## KAgSc2V4O14 (100) surface [P2_1], slab: large
the study of adsorption in HSE06+D4 (starting from r2SCAN's structures) results
adsorption energy of H2O by HSE06+D4: -0.91 eV